{"compound": "2H-NbS2", "system": "antimony substitutional on niobium, 1/8 substitution", "method": "r2SCAN+D3(BJ)", "substitution energy [eV]": 4.54}
{"compound": "La6AuGa", "space_group": "C2/m", "system": "lithium substitutional on gold, 1/4 substitution", "method": "r2SCAN+SOC", "substitution energy [eV]": 1.58}
{"compound": "ordered Cd0.75Hg0.25S", "space_group": "P-43m", "system": "zinc substitutional on mercury, 1/4 substitution", "method": "GGA-PBEsol", "remark": "doubtful", "substitution energy [eV]": -1.20}
{"compound": "K4Re2OCl10", "space_group": "Fmmm", "system": "W substituting for Re, 1 in 4", "method": "GGA-PBEsol", "remark": "not the ground state", "substitution energy [eV]": -1.11}
{"compound": "Cd7Se6Te", "space_group": "R3m", "system": "Cu substituting for Cd (site 5 of 7), 1 in 21", "method": "PET-OMat-S (machine-learned potential)", "substitution energy [eV]": 1.38}
{"compound": "In2Al2PSb3", "space_group": "P1", "system": "germanium substitutional on antimony (site 2 of 3), 1/12 substitution", "method": "r²SCAN", "substitution energy [eV]": 0.91}
{"compound": "K2Ca2PAs", "space_group": "P4mm", "system": "germanium substitutional on arsenic, 1/4 substitution", "method": "HSE06", "remark": "doubtful: it includes the strain energy of another functional's geometry", "substitution energy [eV]": 2.73}
{"compound": "Ca2VIr3", "space_group": "P63/mmc", "system": "Ti substituting for V, 1 in 6", "method": "MS-B86bl", "remark": "doubtful: it includes the strain energy of another functional's geometry", "substitution energy [eV]": -0.68}
{"compound": "Zn6S3Se2Te", "space_group": "Cm", "system": "chlorine substitutional on sulfur (site 2 of 3), 1/9 substitution", "method": "GGA-PBEsol", "substitution energy [eV]": 1.46}
{"compound": "L12 TiIr3", "system": "chromium substitutional on titanium, 1/8 substitution", "method": "r2SCAN+rVV10", "substitution energy [eV]": 2.40}
{"compound": "Ba2YbNbO6", "space_group": "Fm-3m", "system": "F substituting for O, 1 in 18", "method": "r²SCAN", "substitution energy [eV]": 0.39}
{"compound": "In4Ga4P7As", "space_group": "Cm", "system": "lead substitutional on indium (site 1 of 4), 1/12 substitution", "method": "HSE06", "remark": "doubtful", "substitution energy [eV]": 2.09}